First-principles data

Within r2SCAN+rVV10, Fe3CoB4 in Imm2 is found to have a density of states N(E) averaged over approximately EF ± 0.4 eV of 0.445 states/eV per atom, a spin polarization near the Fermi level of -38.77 % and a maximum local spin moment of 1.866 μB.
Ta3NbV2N6 in P321 (under biaxial strain of -1.6% in the (0001) plane) was studied in DFT-PBE (remark: doubtful), where its density of states N(E) averaged over approximately EF ± 0.4 eV equals 0.210 states/eV per atom.
W3MoGeSi7 in Amm2 (-1.5% biaxial strain in the (010) plane) was studied in DFT-PBE, where its density of states N(E) averaged over approximately EF ± 0.4 eV equals 0.139 states/eV per atom, its strain energy per atom equals 9.768 meV per atom and its mean biaxial stress (tension positive) equals -7.745 GPa.
Within DFT-r2SCAN, Zr6CN5 in P2/m (uniaxial strain ε = +3.6% along [100]) is found to have a density of states N(E) averaged over approximately EF ± 0.4 eV of 0.294 states/eV per atom, a strain energy per atom of 17.89 meV per atom and a uniaxial stress (+ tensile, − compressive) of 13.02 GPa.
Within GFN1-xTB (tight binding), WMo2ReS8 in P-6m2 (-1.2% biaxial strain in the (0001) plane) (remark: doubtful: it relaxed to a cell whose proportions differ from the given one's by over 8%) is found to have a density of states N(E) averaged over approximately EF ± 0.4 eV of 0.219 states/eV per atom, a strain energy per atom of 3.365 meV per atom and a mean biaxial stress (tension positive) of -2.492 GPa.
Within WC, CoNi3Si8 in Pmmm (remark: doubtful: the k-mesh, or the interpolation on it, may be too coarse) is found to have a density of states N(E) averaged over approximately EF ± 0.4 eV of 0.191 states/eV per atom.
Within DFT-PBE, WTiV2O8 in P2/m (at 4 GPa) is found to have a density of states N(E) averaged over approximately EF ± 0.4 eV of 0.460 states/eV per atom, a spin polarization near the Fermi level of 76.48 % and a maximum local spin moment of 1.365 μB.
CoPdSi4 in R-3m (constrained to the CoNiSi4 lattice) was studied in DFT-PBE, where its density of states N(E) averaged over approximately EF ± 0.4 eV equals 0.185 states/eV per atom.
TiW3O8 in P2/m was studied in rVV10, where its density of states N(E) averaged over approximately EF ± 0.4 eV equals 0.462 states/eV per atom.
ZrTiSn2S8 in P2/m (constrained to the ZrTiSn2Se8 lattice) was studied in DFT-PBEsol, where its density of states N(E) averaged over approximately EF ± 0.4 eV equals 0.206 states/eV per atom.
TiMo2NiGe8 in Pm (under biaxial strain of -3% in the (010) plane) was studied in SCAN, where its density of states N(E) averaged over approximately EF ± 0.4 eV equals 0.338 states/eV per atom.
ZrTi6N7 in R-3m (+1.5% strain along the [1-100] axis, no transverse cell relaxation) was studied in DFT-PBE, where its density of states N(E) averaged over approximately EF ± 0.4 eV equals 0.428 states/eV per atom, its strain energy per atom equals 3.189 meV per atom and its uniaxial stress (+ tensile, − compressive) equals 6.918 GPa.